First-principles data

Ge2 Pb3 Se8 Sr1 (C2) / HSE / calculated band gap 2.2 eV
Al3 Cu2 Ni1 Sc1 Y2 (Amm2), substitutional Au on the Cu site, 1 in 8 / HSE / density of states within about 0.4 eV of the Fermi level 0.481 states/eV per atom
ilmenite-type LiNbO₃ (R3̄), substitutional Se on the Nb site, 1 in 8 / r2SCAN+D3(BJ)-ATM / net spin moment of the cell 1 μB / largest spin moment on one atom 0.152 μB
Ag3 In1 O8 P2 (C2/m) / GAM (remark: doubtful: it includes the strain energy of another functional's geometry) / formation energy -1.4 eV per atom